Computed values

At the r²SCAN level, cobalt at an interstitial site in α-quartz GeO2 (in the lowest form on its migration path) (remark: a rival form or path lies close; the supercell may bias an open shell's anisotropy; not checked against measurements) shows an algebraically smallest eigenvalue of Pij, the elastic dipole tensor, in the +2 charge state with EF at the valence-band edge (positive if the crystal expands) of 0.4 eV, a median eigenvalue of Pij for q = +2 and EF = Ev (positive = lattice expansion) of 2.8 eV and a highest elastic dipole principal value for the defect with charge +2, Fermi level at the top of the valence band (expansion positive) of 3.0 eV.

According to HSEsol, P on Si's site next to Y on Hf's site in HfSiO4 [I41/amd] (in its lowest form at each charge) (remark: not checked against measurements) has a minimum principal component of the elastic dipole tensor for q = 0 (positive = expansive) of 5.5 eV, a second-largest principal component of the elastic dipole tensor for charge state 0 (positive if the defect expands the lattice) of 10.7 eV and an elastic dipole tensor, max. principal value (q = 0, > 0 for expansion) of 10.8 eV.

According to r²SCAN, a vacancy on the oxygen sublattice complexed with a carbon atom occupying a nitrogen lattice site in Si2N2O [Cmc21] (in its lowest form at each charge) (remark: not checked against measurements) has an algebraically smallest eigenvalue of Pij, the elastic dipole tensor, in the -1 charge state with EF at the valence-band edge (positive if the crystal expands) of -11.7 eV, a median eigenvalue of Pij for q = -1 and EF = Ev (positive = lattice expansion) of 2.1 eV and a highest elastic dipole principal value for the defect with charge -1, Fermi level at the top of the valence band (expansion positive) of 5.9 eV.

At the r²SCAN level, a titanium-vacancy complex in Ta [Im-3m] (in the lowest form on its migration path) (remark: a rival form or path lies close; the same calculation in PBEsol missed its lab check) shows an algebraically smallest eigenvalue of Pij, the elastic dipole tensor (positive if the crystal expands) of -12.0 eV, a P2, elastic dipole tensor eigenvalue with P1 ≤ P2 ≤ P3 (positive for expansion) of -10.8 eV and a largest principal value of the elastic dipole tensor (positive for lattice expansion) of -10.8 eV.

According to r²SCAN, a manganese-vacancy complex in W (in the lowest form on its migration path) (remark: the same calculation in PBEsol missed its lab check) has an algebraically smallest eigenvalue of Pij, the elastic dipole tensor (positive if the crystal expands) of -15.6 eV, a P2, elastic dipole tensor eigenvalue with P1 ≤ P2 ≤ P3 (positive for expansion) of -14.4 eV and a largest principal value of the elastic dipole tensor (positive for lattice expansion) of -14.4 eV.

At the r²SCAN level, a vacancy of Ge next to interstitial F in diamond-cubic Ge [Fd-3m] (in its lowest form at each charge) (remark: the spin is unsure) shows an algebraically smallest eigenvalue of Pij, the elastic dipole tensor, in the -1 charge state with EF at the valence-band edge (positive if the crystal expands) of -5.4 eV, a median eigenvalue of Pij for q = -1 and EF = Ev (positive = lattice expansion) of -3.5 eV and a highest elastic dipole principal value for the defect with charge -1, Fermi level at the top of the valence band (expansion positive) of 6.3 eV.

At the DD-r²SCAN level, an iron atom occupying an yttrium lattice site in cubic Y2O3 [Ia-3] (in its lowest form at each charge) (remark: the supercell may bias an open shell's anisotropy; not checked against measurements) shows an algebraically smallest eigenvalue of Pij, the elastic dipole tensor, in the +1 charge state with EF at the valence-band edge (positive if the crystal expands) of -19.0 eV, a median eigenvalue of Pij for q = +1 and EF = Ev (positive = lattice expansion) of -13.3 eV and a highest elastic dipole principal value for the defect with charge +1, Fermi level at the top of the valence band (expansion positive) of -11.1 eV.

At the HSE level, Cd on In's site next to P on In's site in zinc-blende InP [F-43m] (in its lowest form at each charge) shows an algebraically smallest eigenvalue of Pij, the elastic dipole tensor, in the -1 charge state with EF at the valence-band edge (positive if the crystal expands) of -8.7 eV, a median eigenvalue of Pij for q = -1 and EF = Ev (positive = lattice expansion) of -8.3 eV and a highest elastic dipole principal value for the defect with charge -1, Fermi level at the top of the valence band (expansion positive) of 1.1 eV.

At the HSE level, sulfur on the zinc site in cubic ZnS (in its lowest form at each charge) (remark: not checked against measurements) shows an algebraically smallest eigenvalue of Pij, the elastic dipole tensor, in the -1 charge state with EF at the valence-band edge (positive if the crystal expands) of 3.5 eV, a median eigenvalue of Pij for q = -1 and EF = Ev (positive = lattice expansion) of 4.5 eV and a highest elastic dipole principal value for the defect with charge -1, Fermi level at the top of the valence band (expansion positive) of 8.1 eV.

According to r²SCAN, an yttrium atom occupying a titanium lattice site complexed with a nitrogen atom occupying an oxygen lattice site in anatase (TiO2) (in its lowest form at each charge) (remark: the supercell may bias an open shell's anisotropy; not checked against measurements) has an algebraically smallest eigenvalue of Pij, the elastic dipole tensor, in the +1 charge state with EF at the valence-band edge (positive if the crystal expands) of 23.7 eV, a median eigenvalue of Pij for q = +1 and EF = Ev (positive = lattice expansion) of 24.1 eV and a highest elastic dipole principal value for the defect with charge +1, Fermi level at the top of the valence band (expansion positive) of 27.8 eV.

At the DD-r²SCAN level, Li on Ga's site next to interstitial Be in wurtzite GaN [P63mc] (in its lowest form at each charge) (remark: not checked against measurements) shows an algebraically smallest eigenvalue of Pij, the elastic dipole tensor, in the +1 charge state with EF at the valence-band edge (positive if the crystal expands) of -1.0 eV, a median eigenvalue of Pij for q = +1 and EF = Ev (positive = lattice expansion) of 1.4 eV and a highest elastic dipole principal value for the defect with charge +1, Fermi level at the top of the valence band (expansion positive) of 9.3 eV.

At the HSE level, an yttrium atom occupying a zirconium lattice site complexed with a lanthanum atom occupying a zirconium lattice site in zircon (ZrSiO4) (in its lowest form at each charge) (remark: the supercell may bias an open shell's anisotropy; not checked against measurements) shows a minimum principal component of the elastic dipole tensor for q = 0 (positive = expansive) of 33.6 eV, a second-largest principal component of the elastic dipole tensor for charge state 0 (positive if the defect expands the lattice) of 35.2 eV and an elastic dipole tensor, max. principal value (q = 0, > 0 for expansion) of 46.8 eV.

At the DD-r²SCAN level, an osmium atom occupying an aluminum lattice site in α-Al2O3 (in its lowest form at each charge) (remark: the supercell may bias an open shell's anisotropy; not checked against measurements) shows a minimum principal component of the elastic dipole tensor for q = 0 (positive = expansive) of 12.7 eV, a second-largest principal component of the elastic dipole tensor for charge state 0 (positive if the defect expands the lattice) of 13.5 eV and an elastic dipole tensor, max. principal value (q = 0, > 0 for expansion) of 13.5 eV.

At the DD-r²SCAN level, lithium at an interstitial site complexed with a zinc atom occupying a gallium lattice site in β-Ga2O3 (in its lowest form at each charge) (remark: the supercell may bias an open shell's anisotropy; not checked against measurements) shows an algebraically smallest eigenvalue of Pij, the elastic dipole tensor, in the +2 charge state with EF at the valence-band edge (positive if the crystal expands) of 7.3 eV, a median eigenvalue of Pij for q = +2 and EF = Ev (positive = lattice expansion) of 13.0 eV and a highest elastic dipole principal value for the defect with charge +2, Fermi level at the top of the valence band (expansion positive) of 22.5 eV.

According to DD-r²SCAN, Zn on Si's site next to interstitial Fe in diamond cubic Si [Fd-3m] (in its lowest form at each charge) has an algebraically smallest eigenvalue of Pij, the elastic dipole tensor, in the -1 charge state with EF at the valence-band edge (positive if the crystal expands) of 2.1 eV, a median eigenvalue of Pij for q = -1 and EF = Ev (positive = lattice expansion) of 2.1 eV and a highest elastic dipole principal value for the defect with charge -1, Fermi level at the top of the valence band (expansion positive) of 4.2 eV.

At the DD-r²SCAN level, a vacancy on the oxygen sublattice complexed with an yttrium atom occupying a hafnium lattice site in ZrHfO4 [Pc] (an ordered alloy, in its lowest form at each charge) (remark: not checked against measurements) shows an algebraically smallest eigenvalue of Pij, the elastic dipole tensor, in the +1 charge state with EF at the valence-band edge (positive if the crystal expands) of 4.5 eV, a median eigenvalue of Pij for q = +1 and EF = Ev (positive = lattice expansion) of 7.2 eV and a highest elastic dipole principal value for the defect with charge +1, Fermi level at the top of the valence band (expansion positive) of 11.3 eV.

At the r²SCAN level, a zinc atom occupying an aluminum lattice site in rhombohedral AlLaO3 (in its lowest form at each charge) (remark: rough, as the host's stress is far from linear; not checked against measurements) shows an algebraically smallest eigenvalue of Pij, the elastic dipole tensor, in the -1 charge state with EF at the valence-band edge (positive if the crystal expands) of 10.6 eV, a median eigenvalue of Pij for q = -1 and EF = Ev (positive = lattice expansion) of 12.1 eV and a highest elastic dipole principal value for the defect with charge -1, Fermi level at the top of the valence band (expansion positive) of 12.1 eV.

At the HSEsol level, B on Mg's site next to Li on Mg's site in MgO [Fm-3m] (in its lowest form at each charge) (remark: the supercell may bias an open shell's anisotropy; not checked against measurements) shows an algebraically smallest eigenvalue of Pij, the elastic dipole tensor, in the +1 charge state with EF at the valence-band edge (positive if the crystal expands) of -1.6 eV, a median eigenvalue of Pij for q = +1 and EF = Ev (positive = lattice expansion) of -1.1 eV and a highest elastic dipole principal value for the defect with charge +1, Fermi level at the top of the valence band (expansion positive) of 6.7 eV.

According to r²SCAN, a tantalum atom occupying a hafnium lattice site complexed with a strontium atom occupying a hafnium lattice site in monoclinic HfO2 [P21/c] (in its lowest form at each charge) (remark: the supercell may bias an open shell's anisotropy; not checked against measurements) has a minimum principal component of the elastic dipole tensor for q = 0 (positive = expansive) of 8.4 eV, a second-largest principal component of the elastic dipole tensor for charge state 0 (positive if the defect expands the lattice) of 12.3 eV and an elastic dipole tensor, max. principal value (q = 0, > 0 for expansion) of 20.6 eV.

According to RPBE, a zinc-vacancy complex in Pt (in the lowest form on its migration path) (remark: a rival form or path lies close; the same calculation in PBEsol missed its lab check) has an algebraically smallest eigenvalue of Pij, the elastic dipole tensor (positive if the crystal expands) of -12.5 eV, a P2, elastic dipole tensor eigenvalue with P1 ≤ P2 ≤ P3 (positive for expansion) of -12.2 eV and a largest principal value of the elastic dipole tensor (positive for lattice expansion) of -12.2 eV.

At the HSE level, a beryllium atom occupying an aluminum lattice site complexed with a boron atom occupying an aluminum lattice site in AlN (in its lowest form at each charge) (remark: not checked against measurements) shows an algebraically smallest eigenvalue of Pij, the elastic dipole tensor, in the -1 charge state with EF at the valence-band edge (positive if the crystal expands) of -23.7 eV, a median eigenvalue of Pij for q = -1 and EF = Ev (positive = lattice expansion) of -16.0 eV and a highest elastic dipole principal value for the defect with charge -1, Fermi level at the top of the valence band (expansion positive) of -14.5 eV.

According to HSE, nitrogen at an interstitial site complexed with an arsenic atom occupying a silicon lattice site in 4H-SiC (in its lowest form at each charge) (remark: not checked against measurements) has a minimum principal component of the elastic dipole tensor for q = 0 (positive = expansive) of 4.4 eV, a second-largest principal component of the elastic dipole tensor for charge state 0 (positive if the defect expands the lattice) of 12.5 eV and an elastic dipole tensor, max. principal value (q = 0, > 0 for expansion) of 34.9 eV.

According to r²SCAN, a vacancy on the scandium sublattice complexed with an aluminum atom occupying a scandium lattice site in bixbyite Sc2O3 (in the lowest form on its migration path) (remark: a rival form or path lies close; the pair may not be bound; not checked against measurements) has an algebraically smallest eigenvalue of Pij, the elastic dipole tensor, in the -3 charge state with EF at the valence-band edge (positive if the crystal expands) of 0.1 eV, a median eigenvalue of Pij for q = -3 and EF = Ev (positive = lattice expansion) of 1.3 eV and a highest elastic dipole principal value for the defect with charge -3, Fermi level at the top of the valence band (expansion positive) of 6.2 eV.

At the DD-r²SCAN level, a silicon substitutional complexed with a beryllium substitutional in C [Fd-3m] (in its lowest form at each charge) (remark: the pair may not be bound) shows an algebraically smallest eigenvalue of Pij, the elastic dipole tensor, in the -2 charge state with EF at the valence-band edge (positive if the crystal expands) of 35.3 eV, a median eigenvalue of Pij for q = -2 and EF = Ev (positive = lattice expansion) of 38.0 eV and a highest elastic dipole principal value for the defect with charge -2, Fermi level at the top of the valence band (expansion positive) of 38.0 eV.

At the HSE level, a niobium atom occupying a gallium lattice site in GaAs (in its lowest form at each charge) shows an algebraically smallest eigenvalue of Pij, the elastic dipole tensor, in the +1 charge state with EF at the valence-band edge (positive if the crystal expands) of 3.5 eV, a median eigenvalue of Pij for q = +1 and EF = Ev (positive = lattice expansion) of 3.5 eV and a highest elastic dipole principal value for the defect with charge +1, Fermi level at the top of the valence band (expansion positive) of 5.1 eV.

According to DD-r²SCAN, an indium atom occupying a tin lattice site complexed with a gallium atom occupying a tin lattice site in rutile SnO2 [P42/mnm] (in its lowest form at each charge) (remark: the supercell may bias an open shell's anisotropy; not checked against measurements) has an algebraically smallest eigenvalue of Pij, the elastic dipole tensor, in the -1 charge state with EF at the valence-band edge (positive if the crystal expands) of -1.6 eV, a median eigenvalue of Pij for q = -1 and EF = Ev (positive = lattice expansion) of -0.3 eV and a highest elastic dipole principal value for the defect with charge -1, Fermi level at the top of the valence band (expansion positive) of 5.8 eV.

According to HSE, copper at an interstitial site complexed with a sulfur atom occupying an oxygen lattice site in α-quartz SiO2 [P3221] (in its lowest form at each charge) (remark: not checked against measurements) has an algebraically smallest eigenvalue of Pij, the elastic dipole tensor, in the +1 charge state with EF at the valence-band edge (positive if the crystal expands) of 1.2 eV, a median eigenvalue of Pij for q = +1 and EF = Ev (positive = lattice expansion) of 5.6 eV and a highest elastic dipole principal value for the defect with charge +1, Fermi level at the top of the valence band (expansion positive) of 10.4 eV.

At the r²SCAN level, germanium at an interstitial site in BN [F-43m] (in the lowest form on its migration path) (remark: not checked against measurements) shows a minimum principal component of the elastic dipole tensor for q = 0 (positive = expansive) of 31.7 eV, a second-largest principal component of the elastic dipole tensor for charge state 0 (positive if the defect expands the lattice) of 47.9 eV and an elastic dipole tensor, max. principal value (q = 0, > 0 for expansion) of 77.1 eV.

According to HSEsol, a selenium atom occupying an oxygen lattice site in ZnO (in its lowest form at each charge) (remark: not checked against measurements) has an algebraically smallest eigenvalue of Pij, the elastic dipole tensor, in the +2 charge state with EF at the valence-band edge (positive if the crystal expands) of 13.2 eV, a median eigenvalue of Pij for q = +2 and EF = Ev (positive = lattice expansion) of 23.8 eV and a highest elastic dipole principal value for the defect with charge +2, Fermi level at the top of the valence band (expansion positive) of 25.9 eV.

At the HSE level, hydrogen at an interstitial site complexed with a lithium atom occupying a beryllium lattice site in wurtzite BeO [P63mc] (in its lowest form at each charge) (remark: not checked against measurements) shows an algebraically smallest eigenvalue of Pij, the elastic dipole tensor, in the +1 charge state with EF at the valence-band edge (positive if the crystal expands) of 6.8 eV, a median eigenvalue of Pij for q = +1 and EF = Ev (positive = lattice expansion) of 7.4 eV and a highest elastic dipole principal value for the defect with charge +1, Fermi level at the top of the valence band (expansion positive) of 16.0 eV.

At the HSE level, chromium at an interstitial site in CaF2 [Fm-3m] (in the lowest form on its migration path) (remark: the supercell may bias an open shell's anisotropy; not checked against measurements) shows an algebraically smallest eigenvalue of Pij, the elastic dipole tensor, in the +3 charge state with EF at the valence-band edge (positive if the crystal expands) of 14.6 eV, a median eigenvalue of Pij for q = +3 and EF = Ev (positive = lattice expansion) of 19.6 eV and a highest elastic dipole principal value for the defect with charge +3, Fermi level at the top of the valence band (expansion positive) of 23.1 eV.

At the r²SCAN level, Ga on Zr's site next to a vacancy of O in monoclinic ZrO2 [P21/c] (in its lowest form at each charge) (remark: not checked against measurements) shows an algebraically smallest eigenvalue of Pij, the elastic dipole tensor, in the +1 charge state with EF at the valence-band edge (positive if the crystal expands) of -11.3 eV, a median eigenvalue of Pij for q = +1 and EF = Ev (positive = lattice expansion) of -6.0 eV and a highest elastic dipole principal value for the defect with charge +1, Fermi level at the top of the valence band (expansion positive) of 0.6 eV.